Task: estimate the PET-OMat-S (machine-learned potential) result for TaNbCN (space group Pmm2, No. 25) (+2.4% biaxial strain in the (010) plane).
Answer: wavenumber of the lowest-lying optical phonon at the Brillouin zone centre (negative if imaginary) 155.6 cm^-1

Task: estimate the MACE-MPA-0 (machine-learned potential) result for InBPSb (space group R3m, No. 160).
Answer: wavenumber of the lowest-lying optical phonon at the Brillouin zone centre (negative if imaginary) 64.88 cm^-1

Task: estimate the DFT (PBEsol) result for IrCuAl2 (space group P3m1).
Answer: wavenumber of the lowest-lying optical phonon at the Brillouin zone centre (negative if imaginary) 75.50 cm^-1

Q: What does DFT (PBE) give for BaPbHf2O6 (space group P4/mmm)?
A: The wavenumber of the lowest-lying optical phonon at the Brillouin zone centre (negative if imaginary) is -70.18 cm^-1.

Q: What does DFT (PBE) give for HgInGaTe4 (space group I-4)?
A: The wavenumber of the lowest-lying optical phonon at the Brillouin zone centre (negative if imaginary) is 38.49 cm^-1.

Q: What does DFT (PBEsol) give for AgCuNiAl (space group F-43m, No. 216)?
A: The wavenumber of the lowest-lying optical phonon at the Brillouin zone centre (negative if imaginary) is 148.0 cm^-1.

Q: What does PBE+D3 give for hexagonal Li3P (space group P63/mmc) (+2% biaxial strain in the (0001) plane)?
A: The wavenumber of the lowest-lying optical phonon at the Brillouin zone centre (negative if imaginary) is 124.1 cm^-1.

Q: What does DFT (PBE) give for InLiO (space group P4/mmm) (+1.5% biaxial strain in the (001) plane)?
A: The wavenumber of the lowest-lying optical phonon at the Brillouin zone centre (negative if imaginary) is 58.07 cm^-1.

Q: What does DFT (PBEsol) give for ordered Si₀.₅Ge₀.₅ (space group Imm2, No. 44) (-1.5% biaxial strain in the (100) plane)?
A: The wavenumber of the lowest-lying optical phonon at the Brillouin zone centre (negative if imaginary) is 93.44 cm^-1.

Q: What does PBE+D3(BJ) give for PbSnO₂ (space group P4mm, No. 99)?
A: The wavenumber of the lowest-lying optical phonon at the Brillouin zone centre (negative if imaginary) is 97.23 cm^-1.

Q: What does MACE-MPA-0 (machine-learned potential) give for CrCoCuPb (space group F-43m)?
A: The wavenumber of the lowest-lying optical phonon at the Brillouin zone centre (negative if imaginary) is 113.6 cm^-1.

Q: What does DFT (PBEsol) give for cubic vanadium monocarbide (+1.6% biaxial strain in the (001) plane, other dimensions held)?
A: The wavenumber of the lowest-lying optical phonon at the Brillouin zone centre (negative if imaginary) is 517.1 cm^-1.

Task: estimate the DFT (r2SCAN) result for ScVMo₂ (space group P2/m, No. 10) (+3% biaxial strain in the (010) plane).
Answer: wavenumber of the lowest-lying optical phonon at the Brillouin zone centre (negative if imaginary) 108.2 cm^-1

Q: What does DFT (PBEsol) give for bismuth scandium oxide (BiScO₃) (space group R-3c, No. 167)?
A: The wavenumber of the lowest-lying optical phonon at the Brillouin zone centre (negative if imaginary) is -147.2 cm^-1.

Task: estimate the PET-OMAD-S (machine-learned potential) result for In₂GaBAs₄ (space group I-4, No. 82).
Answer: wavenumber of the lowest-lying optical phonon at the Brillouin zone centre (negative if imaginary) 60.17 cm^-1

Task: estimate the PET-OMAD-S (machine-learned potential) result for a sheet of TiSnSSe3 (-2% uniaxial strain along a shortest lattice vector).
Answer: wavenumber of the lowest-lying optical phonon at the Brillouin zone centre (negative if imaginary) 50.92 cm^-1

Task: estimate the MACE-MPA-0 (machine-learned potential) result for Ga₂SbBi (space group R3m, No. 160) (on the lattice of Al2SbBi).
Answer: wavenumber of the lowest-lying optical phonon at the Brillouin zone centre (negative if imaginary) 42.98 cm^-1

Q: What does SevenNet-l3i5 (machine-learned potential) give for CsBMo₂O₈ (space group P-3m1, No. 164)?
A: The wavenumber of the lowest-lying optical phonon at the Brillouin zone centre (negative if imaginary) is -309.5 cm^-1.

Task: estimate the EAM (force field) result for Fe₃Pt₄Ni₅ (space group Amm2, No. 38).
Answer: wavenumber of the lowest-lying optical phonon at the Brillouin zone centre (negative if imaginary) 47.71 cm^-1

Task: estimate the DFT (PBEsol) result for anatase TiO2 (space group I41/amd).
Answer: wavenumber of the lowest-lying optical phonon at the Brillouin zone centre (negative if imaginary) 138.8 cm^-1

Task: estimate the SevenNet-0 (machine-learned potential) result for Ba₂TiTaO₆ (space group P4/mmm, No. 123).
Answer: wavenumber of the lowest-lying optical phonon at the Brillouin zone centre (negative if imaginary) 88.55 cm^-1

Task: estimate the MACE-MPA-0 (machine-learned potential) result for La₄O₃S₃ (space group P2/m, No. 10).
Answer: wavenumber of the lowest-lying optical phonon at the Brillouin zone centre (negative if imaginary) -123.2 cm^-1

Task: estimate the DFT (PBE) result for BeZnSe2 (space group I-42d).
Answer: wavenumber of the lowest-lying optical phonon at the Brillouin zone centre (negative if imaginary) 85.21 cm^-1, relative permittivity ε_r (electronic contribution, averaged over directions) 6.608, orientationally averaged refractive index in the long-wavelength limit 2.571 and Δn (n_e − n_o) -0.040

Task: estimate the MACE-MPA-0 (machine-learned potential) result for ZrTi₃Si₃Ge (space group Pm, No. 6).
Answer: wavenumber of the lowest-lying optical phonon at the Brillouin zone centre (negative if imaginary) 122.1 cm^-1